crystal	space group	method	result
Ge2MnNi2Y	P-3m1	r2SCAN meta-GGA	energy lowering from the most stable collinear to a spiral spin structure 0.0 meV per magnetic atom; spin rotation per unit length along the spiral propagation direction 0 ° per nm; departure from collinearity between the closest mutually rotated neighbouring moments in the spiral 0.00 °
CaV2O5	Pmmn	r²SCAN+U	energy lowering from the most stable collinear to a spiral spin structure 0.4 meV per magnetic atom
AlFe2Ga	I4/mmm	r2SCAN meta-GGA	energy lowering from the most stable collinear to a spiral spin structure 0.0 meV per magnetic atom; spin rotation per unit length along the spiral propagation direction 0 ° per nm; departure from collinearity between the closest mutually rotated neighbouring moments in the spiral 0.00 °; share of the cost of twisting the spins removed by exchange frustration 70 %
iron monoaluminide (FeAl)	P4/mmm	r2SCAN meta-GGA	energy lowering from the most stable collinear to a spiral spin structure 0.0 meV per magnetic atom; spin rotation per unit length along the spiral propagation direction 0 ° per nm; departure from collinearity between the closest mutually rotated neighbouring moments in the spiral 0.00 °; share of the cost of twisting the spins removed by exchange frustration 75 %
MnCoGa	P-3m1	r2SCAN meta-GGA	energy lowering from the most stable collinear to a spiral spin structure 0.0 meV per magnetic atom; spin rotation per unit length along the spiral propagation direction 0 ° per nm; departure from collinearity between the closest mutually rotated neighbouring moments in the spiral 0.00 °
As2MnNi2Y	P-3m1	r2SCAN meta-GGA	energy lowering from the most stable collinear to a spiral spin structure 0.0 meV per magnetic atom; spin rotation per unit length along the spiral propagation direction 0 ° per nm; departure from collinearity between the closest mutually rotated neighbouring moments in the spiral 0.00 °
manganosite (manganese(II) oxide)	-	r2SCAN meta-GGA	energy lowering from the most stable collinear to a spiral spin structure 0.0 meV per magnetic atom; spin rotation per unit length along the spiral propagation direction 0 ° per nm; departure from collinearity between the closest mutually rotated neighbouring moments in the spiral 0.00 °; share of the cost of twisting the spins removed by exchange frustration 25 %
AlCu2FeO10Sc4	P-6m2	r²SCAN+U	energy lowering from the most stable collinear to a spiral spin structure 15.7 meV per magnetic atom; spin rotation per unit length along the spiral propagation direction 739 ° per nm; pitch length of the magnetic spiral 5 Å; departure from collinearity between the closest mutually rotated neighbouring moments in the spiral 60 °
CF5MnO3Sr2	P21/c	r²SCAN+U	energy lowering from the most stable collinear to a spiral spin structure 0.0 meV per magnetic atom; departure from collinearity between the closest mutually rotated neighbouring moments in the spiral 0.00 °; spin rotation per unit length along the spiral propagation direction 0 ° per nm
Fe2MoO6	R3m	r2SCAN meta-GGA	energy lowering from the most stable collinear to a spiral spin structure 8.1 meV per magnetic atom; spin rotation per unit length along the spiral propagation direction 369 ° per nm; pitch length of the magnetic spiral 10 Å; departure from collinearity between the closest mutually rotated neighbouring moments in the spiral 61 °
Fe6O12W	R-3	r2SCAN meta-GGA	energy lowering from the most stable collinear to a spiral spin structure 4.9 meV per magnetic atom; spin rotation per unit length along the spiral propagation direction 306 ° per nm; pitch length of the magnetic spiral 12 Å; departure from collinearity between the closest mutually rotated neighbouring moments in the spiral 79 °
Co2NbPt	I4/mmm	r2SCAN meta-GGA	energy lowering from the most stable collinear to a spiral spin structure 0.0 meV per magnetic atom; spin rotation per unit length along the spiral propagation direction 0 ° per nm; departure from collinearity between the closest mutually rotated neighbouring moments in the spiral 0.00 °; share of the cost of twisting the spins removed by exchange frustration 15 %
Mg4Mn3NiO8	R-3m	r²SCAN+U	energy lowering from the most stable collinear to a spiral spin structure 2.1 meV per magnetic atom; pitch length of the magnetic spiral 10 Å; departure from collinearity between the closest mutually rotated neighbouring moments in the spiral 67 °; spin rotation per unit length along the spiral propagation direction 374 ° per nm
CuFeLu2O5	P31m	r²SCAN+U	energy lowering from the most stable collinear to a spiral spin structure 0.0 meV per magnetic atom; departure from collinearity between the closest mutually rotated neighbouring moments in the spiral 0.00 °; spin rotation per unit length along the spiral propagation direction 0 ° per nm
Fe5Ga2Si	I4/mmm	r2SCAN meta-GGA	energy lowering from the most stable collinear to a spiral spin structure 0.0 meV per magnetic atom; share of the cost of twisting the spins removed by exchange frustration 10 %; departure from collinearity between the closest mutually rotated neighbouring moments in the spiral 0.00 °; spin rotation per unit length along the spiral propagation direction 0 ° per nm
Fe2O10Zn7	R3m	r²SCAN+U	energy lowering from the most stable collinear to a spiral spin structure 8.6 meV per magnetic atom; spin rotation per unit length along the spiral propagation direction 372 ° per nm; pitch length of the magnetic spiral 10 Å; departure from collinearity between the closest mutually rotated neighbouring moments in the spiral 60 °
Co2GaMn3	Cmmm	r2SCAN meta-GGA	energy lowering from the most stable collinear to a spiral spin structure 0.0 meV per magnetic atom; spin rotation per unit length along the spiral propagation direction 0 ° per nm; departure from collinearity between the closest mutually rotated neighbouring moments in the spiral 0.00 °
Cu2O4Y	C2/c	r²SCAN+U	energy lowering from the most stable collinear to a spiral spin structure 0.0 meV per magnetic atom; share of the cost of twisting the spins removed by exchange frustration 30 %; departure from collinearity between the closest mutually rotated neighbouring moments in the spiral 0.00 °; spin rotation per unit length along the spiral propagation direction 0 ° per nm
Cu2MoO5	C2/m	r²SCAN+U	energy lowering from the most stable collinear to a spiral spin structure 0.0 meV per magnetic atom; spin rotation per unit length along the spiral propagation direction 0 ° per nm; departure from collinearity between the closest mutually rotated neighbouring moments in the spiral 0.00 °; share of the cost of twisting the spins removed by exchange frustration 5 %
Cu2FeKO9V2	Cmcm	r²SCAN+U	energy lowering from the most stable collinear to a spiral spin structure 0.0 meV per magnetic atom; spin rotation per unit length along the spiral propagation direction 0 ° per nm; departure from collinearity between the closest mutually rotated neighbouring moments in the spiral 0.00 °
nickel ferrite (NiFe2O4)	I212121	r²SCAN+U	energy lowering from the most stable collinear to a spiral spin structure 5.7 meV per magnetic atom
Co3IO14Y4	R-3m	r²SCAN+U	energy lowering from the most stable collinear to a spiral spin structure 0.0 meV per magnetic atom; spin rotation per unit length along the spiral propagation direction 0 ° per nm; departure from collinearity between the closest mutually rotated neighbouring moments in the spiral 0.00 °
Be4MnO5	Cmc21	r²SCAN+U	energy lowering from the most stable collinear to a spiral spin structure 0.0 meV per magnetic atom; spin rotation per unit length along the spiral propagation direction 0 ° per nm; departure from collinearity between the closest mutually rotated neighbouring moments in the spiral 0.00 °; share of the cost of twisting the spins removed by exchange frustration 0.00 %
Mg3O4V	I4132	r²SCAN+U	energy lowering from the most stable collinear to a spiral spin structure 0.0 meV per magnetic atom; share of the cost of twisting the spins removed by exchange frustration 5 %; departure from collinearity between the closest mutually rotated neighbouring moments in the spiral 0.00 °; spin rotation per unit length along the spiral propagation direction 0 ° per nm
B2Mn6Si	P-6	r2SCAN meta-GGA	energy lowering from the most stable collinear to a spiral spin structure 0.0 meV per magnetic atom; spin rotation per unit length along the spiral propagation direction 0 ° per nm; departure from collinearity between the closest mutually rotated neighbouring moments in the spiral 0.00 °; share of the cost of twisting the spins removed by exchange frustration 20 %
Ba4Hf4K2O18OsRu	P2/m	r2SCAN meta-GGA	energy lowering from the most stable collinear to a spiral spin structure 4.5 meV per magnetic atom; spin rotation per unit length along the spiral propagation direction 186 ° per nm; pitch length of the magnetic spiral 19 Å; departure from collinearity between the closest mutually rotated neighbouring moments in the spiral 72 °
Fe2Mo2O10Zn	P3m1	r²SCAN+U	energy lowering from the most stable collinear to a spiral spin structure 16.9 meV per magnetic atom; spin rotation per unit length along the spiral propagation direction 372 ° per nm; pitch length of the magnetic spiral 10 Å; departure from collinearity between the closest mutually rotated neighbouring moments in the spiral 60 °
Li10MnO7V	P3m1	r²SCAN+U	energy lowering from the most stable collinear to a spiral spin structure 4.1 meV per magnetic atom; spin rotation per unit length along the spiral propagation direction 755 ° per nm; pitch length of the magnetic spiral 5 Å; departure from collinearity between the closest mutually rotated neighbouring moments in the spiral 60 °
Cd3KLiLu3Mn2S13Tl3Zn	P3m1	r2SCAN meta-GGA	energy lowering from the most stable collinear to a spiral spin structure 10.2 meV per magnetic atom; spin rotation per unit length along the spiral propagation direction 604 ° per nm; pitch length of the magnetic spiral 6 Å; departure from collinearity between the closest mutually rotated neighbouring moments in the spiral 60 °
CoSnY	P4/nmm	r2SCAN meta-GGA	energy lowering from the most stable collinear to a spiral spin structure 0.0 meV per magnetic atom; spin rotation per unit length along the spiral propagation direction 0 ° per nm; departure from collinearity between the closest mutually rotated neighbouring moments in the spiral 0.00 °
Y2Mo2O7	I41/a	r²SCAN+U	energy lowering from the most stable collinear to a spiral spin structure 0.0 meV per magnetic atom; share of the cost of twisting the spins removed by exchange frustration 10 %; departure from collinearity between the closest mutually rotated neighbouring moments in the spiral 0.00 °; spin rotation per unit length along the spiral propagation direction 0 ° per nm
Ba4Ir2O12Sn	R-3m	r2SCAN meta-GGA	energy lowering from the most stable collinear to a spiral spin structure 2.0 meV per magnetic atom; spin rotation per unit length along the spiral propagation direction 193 ° per nm; pitch length of the magnetic spiral 19 Å; departure from collinearity between the closest mutually rotated neighbouring moments in the spiral 69 °